Compound & Symmetry & System & Method & Remark & Result \\
\hline
GaAl$_{7}$N$_{8}$ & Cm & $\mathrm{Y_{Ga}}$ center, atomically ordered alloy & r²SCAN & - & Bader charge on Y for defect charge state q = 0 1.97 e \\
bare TiN (100) substrate & - & N atom (in C4H12NSi; bonded to 2 C and Si, and to Ti of the surface) of the adsorbed product of the step SiMe2(NMe2)2 → SiMe2(NMe2)* + NMe2*, surface concentration Γ = 0.86 nm⁻² & PBEsol ΔSCF on r2SCAN+rVV10 geometries & its lab check passed, but had no case like this; the product may have lower forms; the hole is probably overscreened in this small cell & Fermi-referenced N 1s XPS binding energy calibrated to a single measured peak 399.51 eV; N 1s core-level shift with respect to the substrate line 2.08 eV \\
(2×1)-O/W(110) with 1/2 ML of O at 3-fold sites & - & reaction aniline → C6H6N* + H* (by C-H scission, on the surface's metal atoms), slab cell with a surface area of 1.13 nm² & RPBE//r2SCAN+rVV10 & r2SCAN+rVV10 missed its lab check on barriers & barrier height measured from the adsorbed state 1.12 eV; transition-state energy relative to the separated reactants 1.18 eV \\
HfZrO$_{4}$ & Pc & $\mathrm{Al_{Zr}}$ center, polar orthorhombic phase, Hf and Zr in alternate (001) planes, charge 0, spin 1/2, about C1 symmetry, nucleus: Hf with 7 O at 2.01 to 2.35 Å, 2.35 Å from the atom with the most spin & PBEsol on HSE06 geometries & a lower, rearranged state exists; the isotropic part lacks core polarization & A$_{iso}$(¹⁷⁷Hf) -7.87 MHz; axial part (A∥ − A$_{iso}$)/2 of the ¹⁷⁷Hf hyperfine tensor -0.21 MHz \\
a-In$_{2}$O$_{3}$ & - & O atom (bonded to 3 In at 2.04 to 2.06 Å), quenched structure 2, no defects & r²SCAN & such values missed their lab check; a learned potential made the glass & C_Q (e²qQ/h) of ¹⁷O 5.42 MHz; quadrupolar asymmetry 0.35 \\
rutile GeO2 & P42/mnm & vacancy of Ge, charge -3, spin 1/2, about C1 symmetry, nucleus: Ge with 6 O at 1.76 to 1.98 Å, 4.33 Å from the atom with the most spin & DD-PBE0 on HSE06 geometries & the isotropic part lacks core polarization & ⁷³Ge Fermi contact hyperfine interaction 1.19 MHz; anisotropic ⁷³Ge hyperfine coupling constant b (A∥ = a + 2b) 0.01 MHz \\
(001) surface of SnF$_{4}$ & - & reaction Sn* + F* + CH4(g) → Sn(CH3)* + HF(g) at a top Sn atom (originally bonded to 6 F), A = 1.65 nm² per surface cell & rev-vdW-DF2//r2SCAN+rVV10 & not checked against measurements & reaction energy of ligand uptake 0.03 eV \\
Al$_{2}$O$_{3}$ & - & lattice Al atom given an initial recoil energy, corundum lattice, 190-atom box at 0 K, struck atom with 6 bonds to O, knock-on direction tilted roughly 3° from [11$\bar{2}$0], 29° from heading straight at a bonded atom, Al atom 4.8 Å ahead lying 0.2 Å off the initial line of flight & r2SCAN molecular dynamics & - & peak kinetic energy of the most energetic secondary recoil for a primary recoil of 39.1 eV 9.3 eV; peak kinetic energy of the most energetic secondary recoil for a primary recoil of 42.8 eV 9.9 eV \\
benzotriazole adsorbed on bare Si(100), with buckled dimers (p(2×2)) & - & coverage 0.85 × 10¹⁴ cm⁻², molecular state & RPBE-D3//r2SCAN+rVV10 & the same calculation in r2SCAN+rVV10 missed its lab check & E$_{ads}$ (negative for stable adsorption) -1.47 eV \\
a-InGaZnO (In:Ga:Zn = 1:1:2) & - & Zn atom (bonded to 4 O; 3.03 Å from the defect) at interstitial H (charge -1; as a hydroxyl; nearest metals Zn at 2.4 Å, Zn at 2.4 Å, Zn at 2.5 Å, Ga at 2.8 Å and In at 3.0 Å) & r²SCAN & such values missed their lab check; a learned potential made the glass; it may ionize in a larger cell; metals trap two of the electrons, and in HSE06 such forms are almost never as stable as charge +1 & QCC C_Q for Zn-67 -12.3 MHz; quadrupolar asymmetry 0.70 \\
baddeleyite-type HfO$_{2}$ & - & $\mathrm{Mo_{i}}$ center, charge -1, spin 1/2, about C1 symmetry, nucleus: Hf with 7 O at 2.03 to 2.26 Å, 3.59 Å from the atom with the most spin & r2SCAN on HSE06 geometries & - & Voronoi atomic spin population ρ 0.005 electrons \\
Ti(CH3CH(CH3)O)4 adsorbed on Si-terminated C49-TiSi2(021) (axes a < c < b) & - & - & rev-vdW-DF2 & - & change in zero-point energy upon adsorption 0.04 eV; Bader charge on the adsorbate (net) -0.70 e; change in work function due to adsorption of one adsorbate per 1.9 nm² -1.20 eV; highest harmonic vibrational frequency of the adsorbate 3038 1/cm \\